First-principles data

Calculations on Sr2Mn2O4Se (Pnma) with HSE06 yield a magnetic moment per atom of 0.00 μB/atom. Calculations on Ca4ZnO5 (calcium zinc oxide) (R-3m) with r2SCAN yield an enthalpy of formation of -2.85 eV per atom.